Computed values

In4SnS4 (Pa-3) / HSE / theoretical density 4.724 g/cc / mean nearest-neighbour distance 2.546 angstrom / lattice constant a 12.57 angstrom / average distance from the S site to its 3 nearest neighbors 2.529 angstrom [measured: In4SnS4 (cubic): density = 4.981 g/cm³ (calculated from X-ray cell)]
C2Cl16Si6 (P-1), P = 1.5 GPa / HSE06+D3 / calculated direct band gap 5.923 eV
LiCdInSe3 (Cm), +3% isotropic strain within the (010) plane / HSEsol / CBM effective mass 0.17 m_e
Ir6Cu3AlIn2 (C2/m) / GGA-PBEsol / K0 226 GPa